Calculated properties

With PBEsol on r²SCAN+rVV10 geometries, we obtain for (0001)-oriented wurtzite AlN between shorted (111)-oriented aluminum electrodes (8 cation planes thick, fcc Al strained to fit the film, abrupt single-domain model, polarized from bottom to top, with one N vacancy in the layer of cation plane 5 from the bottom, one per 58 Å², neutral cell) (remark: not checked against measurements; an electrode reconstructed) an E_f(vacancy) (vs. N2 at 0 K, uncorrected) of 5.30 eV.
With ωB97M-V/C-PCM//B3LYP-D4, we obtain for cleavage of the aluminum-nitrogen (Al-N) bond of the AlN model cluster Al(OH)2(H2O)-NHAl(OH)2(H2O) by H2O2 in water, the O-O bond of H2O2 remaining whole (3 further explicit waters, etchant at 1 mol/L, a path on which the metal first binds the new group) (remark: this method missed its lab check; includes the metal's uptake of water; the metal may hold too few waters; forms with a further bridge, which can be much lower, were left out) a Gibbs free energy of the reactant complex relative to the separated reactants at 25 °C of -23.4 kJ/mol, a free energy of TS1 with respect to the isolated reactants at 25 °C (Al–O formation with 2 H transfers) of 24.0 kJ/mol, a ΔG(separated reactants → intermediate) at 25 °C, with the bond still intact and a new ligand other than water on the metal of -11.4 kJ/mol, a G(TS2) − G(separated reactants) for Al–N bond breaking with H transfer at 25 °C of 39.6 kJ/mol and a product-complex free energy at 25 °C, referenced to the free reactants of -58.5 kJ/mol.
With r²SCAN with a full core hole, we obtain for an O atom (neighbours Zn at 1.82 Å (which has 3 O), Zn at 1.86 Å (4 O), Zn at 1.97 Å (4 O); 3.28 Å from the defect) at an O vacancy (charge 0; the missing O was bonded to 2 Ga and 2 Zn; nearest metals Ga at 1.4 Å, Ga at 1.6 Å, Zn at 2.3 Å, Zn at 2.8 Å and Zn at 2.9 Å) in amorphous Ga-Zn oxide (Ga:Zn = 1:1) (remark: such values missed their lab check; a learned potential made the glass) a ΔE_onset (O K-edge XAS, relative to the same atom without the defect) of -0.51 eV and an O K-edge absorption centroid shift relative to the same atom without the defect of 0.14 eV.
Calculations on gaseous CoH(CO)4 (name: tetracarbonylhydridocobalt) with binary-encounter-Bethe (BEB) theory on G0W0 levels//ωB97X-D3(BJ) (remark: not checked against measurements) yield an electron collisional ionisation rate coefficient in a Maxwellian plasma with kT_e = 2 eV of 3e-16 m³/s, an electron collisional ionisation rate coefficient in a Maxwellian plasma with kT_e = 3 eV of 2.2e-15 m³/s, an electron collisional ionisation rate coefficient in a Maxwellian plasma with kT_e = 5 eV of 1.5e-14 m³/s and an electron collisional ionisation rate coefficient in a Maxwellian plasma with kT_e = 10 eV of 8.5e-14 m³/s.
Calculations on an O atom (bonded to 3 In; 3.34 Å from the defect) at interstitial H (charge -1; as a hydroxyl; nearest metals In at 2.4 Å, In at 2.6 Å, In at 2.6 Å, In at 2.9 Å and In at 2.9 Å) in In2O3 in the amorphous phase with HSE06 on r²SCAN geometries (remark: such values missed their lab check; a learned potential made the glass; it may ionize in a larger cell; metals trap two of the electrons, and in HSE06 such forms are almost never as stable as charge +1; includes a lasting rearrangement of the glass) yield a ¹⁷O quadrupole coupling constant (C_Q) of 4.48 MHz.
With PBEsol ΔSCF on r²SCAN+rVV10 geometries, we obtain for a C atom (bonded to 3 H and In, and to Hf of the surface) of intact adsorbed InMe3 on pristine (001) facet of m-HfO2 (coverage 0.95 per nm²) (remark: its lab check passed, but had no case like this; the surface is metastable, as it has a lower form) a C 1s binding energy (referenced to the vacuum level of the adsorbate-free surface, calibrated to one measured line) of 289.00 eV.
Calculations on polar Pca2₁ ZrO2 with anion-site N at 3.12% and charge-compensating O vacancies at 1.56% of the O sites (clamped to the polar phase's (001) plane at +2% biaxial strain, in its own lowest orientation, Zr32O61N2 cell) with HSE06 on r²SCAN+rVV10 geometries (remark: not checked against measurements) yield an energy relative to the polar orthorhombic Pca2_1 film of -16.0 meV per formula unit.
Calculations on an individual In atom on the (10-10) surface of Ru with PBEsol (remark: the same calculation in r2SCAN+rVV10 missed its lab check on metal adatoms) yield an adatom adsorption energy E_ads (gas-phase atom as zero, negative if bound) of -4.042 eV.
With HISS, we obtain for an interstitial O atom near the interface of a SiO2 layer on Si(110) (0.3 Å into the amorphous SiO2 from interface 1, bonded to 2 Si at charge 0) (remark: one site in one model; shallow levels aren't counted; the defect moves or rebonds away from this site) a defect charge stable across the Si bandgap of 0.00 e.
With ωB97M-V/SMD//B3LYP-D4 with 12 explicit outer waters and a learned potential's vibrations, we obtain for the aqueous conversion of [Ti(C7H4O3)(OH)4]²⁻ (octahedral, singlet, ligand bound by 1 carboxyl O and 1 phenolic O) to [TiO(C7H4O3)(OH)2]²⁻ (square pyramidal, singlet, ligand bound by 1 carboxyl O and 1 phenolic O) (balanced by liquid water; ligand, in any protonation state: salicylate) (remark: not checked against measurements; unsure by about 10 kJ/mol) a standard Gibbs energy change at 25 °C of 7.0 kJ/mol.
Calculations on an ordered monolayer of the phosphonic acid C6H6F9O3P (R-PO(OH)2 → RPO3H* + ½ H2, R = 1H,1H,2H,2H-perfluorohexyl) on clean aluminum (111) surface (2.9 molecules per nm², 1 per cell) with optB88-vdW on rev-vdW-DF2 geometries (remark: not checked against measurements; noisy by about 0.05 eV) yield a substrate work function before coating of 4.20 eV.
Calculations on an O atom (neighbours Zn at 1.95 Å (which has 4 O), Zn at 2.03 Å (5 O), Zn at 2.11 Å (4 O), In at 2.19 Å (5 O); 1.75 Å from the defect) at an O vacancy (charge +2; the missing O was bonded to 1 In and 2 Zn; nearest metals Zn at 2.2 Å, In at 2.2 Å, Zn at 2.2 Å, Zn at 2.5 Å and Zn at 2.8 Å) in amorphous In-Zn oxide (In:Zn = 1:3) (1 eV broadening, energy scale calibrated to ZnO's measured peak) with r²SCAN with a full core hole (remark: such values missed their lab check; a learned potential made the glass) yield a photon energy at which the O K-edge absorption cross section first reaches 0.25 Mb of 531.59 eV, a center of mass of the O K-edge XAS spectrum between 528 and 548 eV of 538.37 eV, an E_peak (O K-edge XAS, peak 1 of 3) of 533.2 eV, an O K-edge XAS peak position (peak 2 of 3) of 536.0 eV and an energy position of peak 3 of 3 in the O K-edge absorption spectrum of 539.4 eV.
With PBEsol on r²SCAN geometries, we obtain for potassium diffusion via vacancies in AuAl2 [Fm-3m] (on Al's site, paired with a vacancy of Al) (remark: the same calculation in r2SCAN missed its lab check; may not be converged with the cell's size) an activation energy of diffusion at a fixed vacancy concentration of -0.19 eV.
Calculations on a nearest-neighbor Ti_Zr–Sr_Zr pair in baddeleyite (ZrO2) (charge -2, atom: Sr with 7 O at 2.29 to 2.51 Å, part of the defect) with PBEsol ΔSCF on r²SCAN geometries (remark: such values missed their lab check, which had only other elements) yield a ΔEB(Sr 3d) relative to Sr_Zr (q = -2) of 0.34 eV.
Calculations on a surface Ga atom (bonded to H and 3 O; 0.1 Å above the adsorbate-free surface's top heavy atom) beside the adsorbed product of the step H2 → H* + H* (H2 dissociates at a bond to H) on bare β-Ga2O3(010) (coverage 0.73 per nm²) with r²SCAN ΔSCF on r²SCAN+rVV10 geometries (remark: its lab check passed, but had no case like this; the surface is metastable, as it has a lower form; its calibration, in a metal, may not carry over; the product may have lower forms) yield a Ga 2p3/2 binding energy (referenced to the vacuum level of the adsorbate-free surface, calibrated to one measured line) of 1123.20 eV.
Calculations on a Si atom (bonded to 1 O at 1.74 Å and 2 Si at 2.42 to 2.43 Å; 0.0 Å from the defect's centre; 0.1 Å into the Si from the interface) at a Si dangling bond (backed by two Si and one O) (charge -1; 0.1 Å into the Si from the interface) in a stack of HfO2 on Si(001) with PBEsol ΔSCF on HSE06 geometries (remark: atoms' shifts narrowly missed their lab check; one small model of the interface; the frozen core made Si's shifts 12% too large in test molecules) yield a silicon 2p core-electron binding energy relative to its average inside the Si with the defect absent of -0.20 eV, a silicon 2p chemical shift excluding final-state screening, referred to the average photoemission line inside the Si without the defect of -0.37 eV and a screening contribution to the Si 2p binding-energy shift with respect to the average inside the silicon without the defect of 0.17 eV.
Calculations on Cu diffusion along the Σ5 (310)[001] symmetric tilt grain boundary in fcc Ir with PBEsol (remark: the same calculation in r2SCAN missed its lab check) yield a Q along [001] (formation + migration) of 2.29 eV, a Q along [1-30] (formation + migration) of 2.25 eV, an activation energy difference relative to bulk diffusion, along the easiest direction of -2.11 eV and a minimum Qgb plus segregation energy, relative to lattice diffusion of -2.34 eV.
With PBEsol on HSE06 geometries, we obtain for an O vacancy with added 2 F (charge 0; 0.8 Å into the amorphous HfO2 from the interface; nearest its centre are F at 0.9 Å, F at 1.3 Å and Hf at 1.8 Å) in a stack of amorphous SiO2 with an amorphous HfO2 overlayer (remark: atoms' shifts narrowly missed their lab check; one small model of the interface; includes a wider rearrangement of the stack) a Hf 4f ΔBE due to the defect (initial state, single atom, r = 2.9 Å from the defect centre) of -0.53 eV, an O 1s ΔBE due to the defect (initial state, single atom, r = 3.0 Å from the defect centre) of 0.21 eV, an O 1s ΔBE due to the defect (initial state, single atom, r = 3.3 Å from the defect centre) of -0.32 eV, an O 1s ΔBE due to the defect (initial state, single atom, r = 3.4 Å from the defect centre) of -0.11 eV, an O 1s ΔBE due to the defect (initial state, single atom, r = 3.5 Å from the defect centre) of -0.03 eV and a defect-induced O 1s BE shift without final-state effects (one atom 3.6 Å from the defect center, 3rd highest signed value of the 3 site types there) of -0.47 eV.
Calculations on OH⁻-mediated Ge–O cleavage of Ge(OH)3-OSiH3, a cluster model of oxidized SiGe, in aqueous solution (4 further explicit waters, etchant at 1 mol/L, associative path) with PBE0-D3(BJ)/SMD//B3LYP-D4 (remark: this method missed its lab check) yield an activation free energy at 25 °C (largest rise from the reactants or any earlier minimum) of 29.7 kJ/mol and a log10(k_Eyring/s⁻¹) per bond at 25 °C with 1 mol/L etchant of 7.6.
With r²SCAN+rVV10, we obtain for the band of the Ru-C stretch of C bonded to O and Ru (one mode per cell) at the reacting site after the step Ru(dmbd)(CO)3 → Ru(dmbd)(CO)2* + CO (dmbd = 2,3-dimethylbutadiene) on hydroxylated α-Al2O3(0001), with 15.3 bridging OH per nm² (1.4 nm² cell) (remark: the product may have lower forms) a bond length averaged over the stretching bonds of 1.878 angstrom and a bond-parallel Cartesian force constant k∥ between the two bonded atoms of 11.3 eV/Å².
With r²SCAN with a full core hole, we obtain for an O atom (neighbours Ga at 1.87 Å (which has 5 O), In at 2.09 Å (5 O), In at 2.12 Å (5 O); 2.28 Å from the defect) at an O vacancy (charge +2; the missing O was bonded to 2 In and 2 Ga; nearest metals Ga at 2.0 Å, Ga at 2.1 Å, In at 2.4 Å, In at 2.5 Å and Ga at 3.2 Å) in amorphous InGaO_x (In/Ga = 1/1) (remark: such values missed their lab check; a learned potential made the glass) a ΔE_onset (O K-edge XAS, relative to the same atom without the defect) of 0.39 eV and an O K-edge absorption centroid shift relative to the same atom without the defect of -0.08 eV.
Calculations on Ca dissolved in Ta2N [P-31m] (rich limits set by the pure elements or spontaneous vacancies, ignoring other compounds) with RPBE on r²SCAN geometries (remark: the same calculation in r2SCAN missed its lab check) yield an activation energy for Ta-vacancy-mediated diffusion at equilibrium under Ta-rich conditions, referenced to the most stable site of 5.70 eV and an equilibrium activation energy for diffusion by the Ta vacancy mechanism, relative to its most stable site (N-rich limit) of 4.52 eV.
Calculations on a lone Co adatom on 1.5% biaxially compressed Ti(0001) with transition-state theory on RPBE with PBEsol's prefactor (remark: not checked against measurements; functionals disagree on its spin) yield a single-path hopping rate in the most favorable direction at 25 °C of 5e+08 s⁻¹, a single-path hopping rate in the most favorable direction at 100 °C of 2.8e+09 s⁻¹, a single-path hopping rate in the most favorable direction at 250 °C of 2e+10 s⁻¹ and a single-path hopping rate in the most favorable direction at 400 °C of 6.1e+10 s⁻¹.
With r²SCAN+rVV10 on rescaled rev-vdW-DF2 geometries, we obtain for outward diffusion of H at the Al/Ru-terminated RuAl(110) surface (the most weakly bound atom of an adsorbed layer of 10.5 H atoms/nm² (8 per cell), with the others left on the surface, from its most stable site 2.15 to 4.3 Å deep to that up to 2.15 Å deep) (remark: not checked against measurements; the slab may have a lower magnetic state) a zero-point-exclusive overall barrier height of 0.20 eV.
With RPBE at r²SCAN's lattice, we obtain for N on O's site next to a vacancy of Al in rhombohedral LaAlO3 [R-3c] (charge +2, C1 symmetry, local vibrational mode: the 3rd highest of 3 found about its light atoms) (remark: its lab check passed, but had no case like this) a harmonic vibrational frequency of 792 cm^-1.
Calculations on an O atom (bonded to 2 In and 2 Ga; 3.01 Å from the defect) at interstitial H (charge -1; as a hydroxyl; nearest metals Ga at 2.4 Å, In at 2.5 Å, In at 2.7 Å, In at 2.7 Å and In at 2.8 Å) in amorphous In-Ga oxide (In:Ga = 2:1) with r2SCAN (remark: such values missed their lab check; a learned potential made the glass; metals trap two of the electrons, and in HSE06 such forms are almost never as stable as charge +1) yield a ¹⁷O quadrupole coupling constant (C_Q) of 2.47 MHz and an electric field gradient asymmetry parameter of 0.14.
With rev-vdW-DF2, we obtain for an isolated In atom on the clean (10-10) surface of wurtzite-phase ZnO (remark: the same calculation in r2SCAN+rVV10 missed its lab check on metal adatoms) an adatom adsorption energy E_ads (gas-phase atom as zero, negative if bound) of -2.413 eV.
With harmonic transition-state theory on r²SCAN+rVV10//rev-vdW-DF2, we obtain for the reaction cyclo[CCHCHCHCHCH]* → cyclo[CCCHCHCHCH]* + H* on Ru/Si-terminated CsCl-type RuSi(110) precovered with 12.3 Si per nm² (0.97 nm² cell) (remark: the same calculation in rev-vdW-DF2 missed its lab check on clean surfaces' barriers; the surface itself rearranges; the barrier may be too high, as the path starts above the reactants' lowest state) a log10 k_fwd (s⁻¹) at 200 °C of 3.6, a log10 k_fwd (s⁻¹) at 300 °C of 5.2 and a log10 k_fwd (s⁻¹) at 400 °C of 6.3.
Calculations on migration of the fluorine interstitial in VSi2 [P6222] (in the slowest direction, within the (001) plane) with r²SCAN + harmonic transition-state theory (remark: not checked against measurements; most of the impurity would be trapped at vacancies, so a measured diffusivity would be lower; reaching this path from the most stable site may cost more) yield a log₁₀[D(100 °C)/(m² s⁻¹)] of -14.1, a log₁₀[D(400 °C)/(m² s⁻¹)] of -10.7, a log₁₀[D(800 °C)/(m² s⁻¹)] of -9.1, a diffusion activation energy Q (from the slope of the Arrhenius plot at 400 °C) of 0.56 eV and a base-10 logarithm of the Arrhenius prefactor for diffusion in m²/s at 400 °C of -6.5.
With optB86b-vdW on r²SCAN geometries, we obtain for a Cu_Al center in RhAl [Pm-3m] (rich limits set by the pure elements or spontaneous vacancies, ignoring other compounds) (remark: not checked against measurements) a dissolution energy of Cu from bulk Cu (Rh-rich) of -0.71 eV and a dissolution energy of Cu from bulk Cu (Al-rich) of 1.02 eV.
Calculations on a near-interface oxygen vacancy in the Al2O3/In-terminated InAs(001) stack (0.4 Å into the amorphous Al2O3 from interface 1, the upper cation-terminated (001) face of InAs against Al2O3, total charge 0, reaction: the O vacancy + H2 → 2 H on its cations) with RPBE (remark: one path at one site in one model; the H2 is bound to the site; an end point may not be fully relaxed; may include a change elsewhere in the stack; the path dips below its start; the reactants have a lower arrangement; not checked against measurements) yield a forward reaction barrier of 0.09 eV and a reaction energy (negative = exothermic) of -0.67 eV.
Calculations on the reaction B(C2H5)3(g) + NH2* → NH(B(C2H5)2)* + C2H6(g) (exchange with a surface group; the two bonds swap partners) at a surface Al atom on otherwise adsorbate-free AlN(10-10) (a neighbouring N bears H, 1.23 nm² cell) with r²SCAN+rVV10 (remark: charges from the smooth valence density) yield a Bader charge on the reacting N atom in the transition state of -1.81 e, a Bader charge on the reacting H atom in the transition state of 0.28 e, a Bader charge on the reacting B atom in the transition state of 2.01 e and a Bader charge on the reacting C atom in the transition state of -0.40 e.